α-cristobalite SiO2(101) with 4.9 single silanols per nm², C atom (in C6H18N3O3Zr; bonded to 3 H and N; one of 5 alike) of the adsorbed product of the step O-Zr(NMe2)3* + O3 → O-Zr(NMe2)2(NMeCH2-OOOH)* (earlier: Zr(NMe2)4 binds at O-H and loses NMe2 as HNMe2), coverage 0.61 per nm²
functional: r²SCAN+rVV10
remark: the product may have lower forms
shortest bond length C-H: 1.09 Å
longest bond length C-H: 1.10 Å
bond length C-N: 1.47 Å
height above the adsorbate-free surface's top heavy atom: 2.9 Å

(La, Na) co-doped Ruddlesden-Popper Sr5Ti4O13 (2 La and 2 Na on Sr sites per 2 formula units), lowest arrangement found, stress-free, space group Cc, the ideal Ruddlesden-Popper cell's axes a ≤ b
functional: PBEsol
remark: not checked against measurements; its symmetry isn't settled; includes local shifts around the defects
mean polar displacement of Ti along a: 0.007 Å
mean polar displacement of Ti along b: 0.007 Å
mean polar displacement of Ti along c: 0.006 Å

interstitial C at the asymmetric 35.4° grain boundary (1 -4 1)/(-11 -4 5) (Σ27) in bcc W, site ranked 70 of 77 from the most stable by a learned potential, 0.78 solute atoms per nm²
functional: r2SCAN
remark: not checked against measurements
segregation energy from its most stable site in bulk W (negative if bound): -0.25 eV

the reaction SiCl2I2* → SiClI2* + Cl* on Si-terminated HfSi(210) (axes b < c < a)
functional: harmonic transition-state theory on optB88-vdW//rev-vdW-DF2
remark: the same calculation in rev-vdW-DF2 missed its lab check on barriers; it probably has a faster way to split
log10 of the backward rate constant in s⁻¹ (300 °C, per site at unit coverages): 0.8
log10 of the reaction probability per collision from the gas (300 °C): 0.0

amorphous In-Zn oxide (In:Zn = 1:1), Zn atom (neighbours O at 1.90, 1.92 and 2.01 Å; H at 1.66 Å; nearest metal Zn at 2.98 Å; 1.66 Å from the defect) at an O vacancy holding two H (charge +2; as one H on metal and a hydroxyl; the missing O was bonded to 3 In and 1 Zn; nearest metals Zn at 1.8 Å, In at 2.2 Å, In at 2.3 Å, In at 2.8 Å and In at 3.0 Å)
functional: LAK on r²SCAN geometries
remark: such values missed their lab check; a learned potential made the glass; the sign means little, as η is near 1
quadrupole coupling C_Q of ⁶⁷Zn: 17.4 MHz
field-gradient asymmetry η: 0.93

antipolar Pbca-HfO2 with 6.25% of the host cations replaced by erbium and 1.56% of the oxygen sites left vacant to compensate, clamped to the polar phase's (001) plane at -2% biaxial strain, in its own lowest orientation, one quasi-random Hf30Er2O63 cell
functional: HSE06 on r²SCAN+rVV10 geometries
remark: not checked against measurements; 4f levels left out
highest filled level relative to the polar Pca21 film's (aligned at the anions): -0.17 eV
lowest empty level relative to the polar Pca21 film's (aligned at the anions): 0.37 eV

gaseous VH(NHMe)3, name: hydridotris(methylamido)vanadium
functional: binary-encounter-Bethe (BEB) theory on G0W0 levels//ωB97X-D3(BJ)
remark: not checked against measurements
peak total electron-impact ionization cross section: 22.5 Å²
electron energy at the peak of the ionization cross section: 75 eV

hydroxyl-covered monoclinic HfO2(001) with a bridging OH density of 7.6 × 10¹⁴ cm⁻², surface O atom (bonded to 2 Hf, and to Si of the adsorbate; accepting an H bond from O; 0.2 Å below the adsorbate-free surface's top heavy atom) beside intact adsorbed SiF4, coverage 0.95 per nm²
functional: r²SCAN on r²SCAN+rVV10 geometries
Bader charge of O (ground state): -1.45 e
Bader charge of O (with the core hole, counting its charge): -0.86 e

HfZrO4 (Pc, No. 7), nearest-neighbor N(O)–Ta(Hf) pair, polar orthorhombic phase, Hf and Zr in alternate (001) planes, charge +1, spin 1/2, on the O site with 2 Hf and 1 Zr at a mean 2.11 Å, about C1 symmetry, nucleus: Zr with 6 O at 2.03 to 2.26 Å and 1 N at 2.28 Å, 2.28 Å from the atom with the most spin
functional: PBEsol on HSE06 geometries
remark: hardly checked against measurements for such a metal; this charge is never the stable one; the isotropic part lacks core polarization
axial ⁹¹Zr hyperfine coupling b (A∥ = a + 2b): -0.41 MHz

Ce-substituted ZrO2 with the tetragonal P42/nmc structure and an Ce cation fraction of 12.5%, clamped to the polar phase's (001) plane at +2% biaxial strain, in its own lowest orientation, one quasi-random Zr28Ce4O64 cell
functional: LDA
remark: the same calculation in r2SCAN+rVV10 missed its lab check; the tetragonal cell is distorted, and is tetragonal only on average
energy relative to the polar Pca21 film: -6.8 meV per formula unit

β-Si3N4 (0001) with surface densities of 6.0 nm⁻² for NH2 and 6.0 nm⁻² for NH, Sn atom (in a molecule with no bond to the surface; bonded to 4 N) of intact adsorbed Sn(NMe2)4, coverage 0.67 per nm²
functional: HSE06 ΔSCF on r²SCAN+rVV10 geometries
remark: its lab check passed, but had no case like this; its calibration, in a metal, may not carry over
core-level Sn 3d5/2 binding energy (from the vacuum level of the adsorbate-free surface, calibrated to one measured line): 491.19 eV

4H-SiC (P6_3mc, No. 186), nearest-neighbor Be(Si)–Mg(Si) pair, on the quasi-cubic site of Si and the quasi-cubic site of Si, net spin 0 μB at charge -2 and 1 μB at charge -3, in a metastable form at charge -3
functional: HSE06
remark: the spin is unsure; the pair isn't bound at some charges; such values missed their lab check
emission width at 0 K (electron capture at charge -2): 0.50 eV
emission width at 0 K (hole capture at charge -3): 0.33 eV

surface reaction HCO(a) → CH(a) + O(a) on the Si termination of Mo3Si(110) in the presence of 17.7 preadsorbed Si atoms per nm², 1.35 nm² cell
functional: rev-vdW-DF2
remark: this method missed its lab check on clean surfaces' barriers; the surface itself rearranges; an adsorbed state may be short-lived; the search may have missed a lower arrangement of the layer
reverse activation barrier from the separately adsorbed products: 2.17 eV

zinc-blende GaAs, W(Ga), charge 0, spin 1/2, about D2d symmetry, nucleus: Ga with 4 As at 2.45 to 2.47 Å, 4.02 Å from the atom with the most spin, mean of 8 alike
functional: PBEsol on HSE06 geometries
remark: the ground state is unsure; the isotropic part lacks core polarization
isotropic ⁶⁹Ga hyperfine coupling a: 20.8 MHz
axial ⁶⁹Ga hyperfine coupling b (A∥ = a + 2b): 1.47 MHz

aqueous conversion of [WCl(OH)4(H2O)]⁻ (octahedral, triplet) to [WCl(OH)4]⁻ (trigonal bipyramidal, triplet), balanced by liquid water
functional: ωB97M-V/SMD//B3LYP-D4 with no outer waters
remark: not checked against measurements
standard Gibbs energy change at 25 °C: 0.7 kJ/mol

B4 ZnO, Sb(Zn), charge +2, 1 unpaired electron, no free-carrier scattering, 1e20 defects/cm³
functional: PBEsol (partly with r²SCAN force constants) + T-matrix and Boltzmann transport
remark: the same calculation in r2SCAN missed its lab check on dopants that give free carriers; the defect's scattering is probably a little low; leaves out scattering by the defect's spin or reorientation; the longest shear waves are probably too slow
mean phonon-defect scattering rate (0.5 THz): 0.78 ns⁻¹
mean phonon-defect scattering rate (1 THz): 16 ns⁻¹